First-principles data

formula & symmetry & case & method & lowest optical phonon at the zone centre (negative if imaginary) [cm⁻¹] \\
\hline
MoW$_2$N$_3$ & Amm2, No. 38 & - & MACE-MPA-0 (machine-learned potential) & 114.2 \\
A15 Ti3Ir & Pm-3n & -2.4% uniaxial strain along [111], other dimensions held & DFT-PBE & 119.5 \\
K$_2$BrI & P4/mmm, No. 123 & - & PET-MAD-S 1.6+D3(BJ) (machine-learned potential) & -32.94 \\
MoSe$_2$ & - & 2D slab, -2.4% in-plane uniaxial strain perpendicular to the shortest lattice vector & GFN1-xTB (tight binding) & 139.8 \\